Q: What does r2SCAN+rVV10 give for Zn₉Se₈Cl₂ [P-4m2, No. 115]?
A: The shear modulus μ is 24 GPa and the elastic modulus (E) is 60 GPa.

Q: What does r²SCAN give for PbPa₂O₆ [P-31m, No. 162]?
A: The electronic dielectric permittivity εel (r2SCAN meta-GGA) is 4.57.

Q: What does r²SCAN give for Pr4Ni25 [P6/mmm]?
A: The ΔEf is -0.06 eV atom⁻¹.

Q: What does r2SCAN+U give for Mg₁₂FeO₁₃ [R-3, No. 148]?
A: The ρ is 3.79 g/cm^3 and the E_hull (compound itself excluded from the hull) is 5 meV/atom.

Task: estimate the r²SCAN result for the (110) surface of BaSr₁₁Fe₈O₂₄ [C2/m, No. 12].
Answer: surface energy 0.88 J/m2

Task: estimate the r²SCAN result for KTi2O2N [P-3m1].
Answer: K0 167 GPa

Q: What does r2SCAN+rVV10 give for Zn₂AsCl [I-42d, No. 122]?
A: The shear modulus μ is 14 GPa and the elastic modulus (E) is 37 GPa.

Task: estimate the r²SCAN result for the (11-20) surface of hexagonal Laves phase Mn₂Co₃Ge.
Answer: surface energy 1.88 J/m2

Task: estimate the HSE result for Zn15Co16TiS32 [P-4].
Answer: calculated band gap 1.52 eV

Task: estimate the r²SCAN result for K8Tl3MgNbO3F12 [I4mm].
Answer: net magnetization 0.00 μB/atom

Task: estimate the r2SCAN+U result for a neutral O vacancy (VO) in NaMn₅Al₄Si₅O₂₀(AsO₄) [I-4c2, No. 120].
Answer: vacancy-induced change in total magnetic moment 0.00 μ_B

Q: What does HSE give for Be3Si3B2N8 [Pc]?
A: The mean atomic volume is 7.6 Å3/atom.

Task: estimate the r²SCAN result for Ag₂NiO₂ [C2/m, No. 12].
Answer: ΔEf -0.61 eV atom⁻¹

Task: estimate the learned potential, on a structure that it relaxed and DFT didn't result for the (110) surface of Mg₂Pt₃B [P4₃32, No. 212] (slab: large).
Answer: C adsorption energy from a machine-learned potential (geometry optimized with that potential, not DFT) 2.69 eV, O adsorption energy from a machine-learned potential (geometry optimized with that potential, not DFT) -0.86 eV and ΔE_C* − ΔE_O* (ML potential, geometry relaxed by the same potential and not by DFT) 3.55 eV

Q: What does r2SCAN+rVV10 give for Ba₄CaHg₂Si₂ [I4/mcm, No. 140]?
A: The calculated band gap is 0.00 eV.

Q: What does r2SCAN+rVV10 give for Li₂Hf₃Te₇ [R3, No. 146]?
A: The shear modulus μ is 19 GPa and the elastic modulus (E) is 47 GPa.

Q: What does r²SCAN give for PbO₂ (lead(IV) oxide) [Pbca, No. 61]?
A: The ρ is 9.01 g/cm^3, the E_hull (compound itself excluded from the hull) is 51 meV/atom and the cohesive energy is 3.75 eV atom⁻¹.
In the lab, PbO2 (P42/mnm) shows a cohesive energy of 232 kcal/mol, or 3.35 eV per atom. In the lab, PbO2 (plattnerite (tetragonal), P42/mnm) shows a density of 9.4 g/cm³.

Task: estimate the HSE result for KLa₂GaSe₅ [I4/mcm, No. 140].
Answer: ΔEf -1.69 eV atom⁻¹

Q: What does r²SCAN give for the (100) surface of Al₄GeC₄ [Pnnm, No. 58]?
A: The surface energy is 1.81 J/m2.

Task: estimate the HSE result for Sr6MgHf(BO3)6 [R-3].
Answer: ΔEf -2.98 eV atom⁻¹

Task: estimate the r²SCAN result for Be₄ScTe₆ [P-3m1, No. 164].
Answer: net magnetization 0.00 μB/atom

Task: estimate the r²SCAN result for the (110) surface of RhPO4 [Imma].
Answer: ionisation energy 5.94 eV

Q: What does r²SCAN give for Ni3Pt6InSn2Sb6 [P-62m]?
A: The calculated band gap is 0.00 eV.

Q: What does r²SCAN give for spinel AlV₂O₄ [Fd-3m, No. 227] (element: H)?
A: The average binding energy per H atom in the voids is -0.55 eV, the volume expansion upon H insertion is 43.2 % and the number of H atoms inserted per formula unit is 4.

Q: What does r2SCAN+rVV10 give for AlAs (aluminium arsenide)?
A: The ΔEf is -0.61 eV atom⁻¹.
In the lab, AlAs (F-43m) shows a formation enthalpy of -27.8 kcal/mol (298 K).

Task: estimate the r2SCAN+rVV10 result for SrY₂Te₄ [Pnma, No. 62].
Answer: shear modulus μ 21 GPa and elastic modulus (E) 55 GPa

Task: estimate the RPBE result for the (011) surface of Co₄GeP₃ [Pm, No. 6].
Answer: adsorption energy of atomic hydrogen at the GGA-RPBE level -0.21 eV

Q: What does r2SCAN+U give for the (010) surface of BiFeO₃ (BFO) [Pcca, No. 54]?
A: The surface energy is 0.73 J/m2.

Q: What does r2SCAN+rVV10 give for the (011) surface of Co₄P₃S [Pm, No. 6]?
A: The surface energy is 1.15 J/m2.

Q: What does r²SCAN give for L21 Pd₂HfSn?
A: The ΔEf is -0.71 eV atom⁻¹.

Task: estimate the r2SCAN+rVV10 result for a neutral In vacancy (VIn) in InGaAs₂ [Pca2₁, No. 29] (under indium-rich conditions).
Answer: E_form 3.60 eV

Q: What does r²SCAN give for PdCr₂O₆ [P2/m, No. 10]?
A: The ΔEf is -1.59 eV atom⁻¹.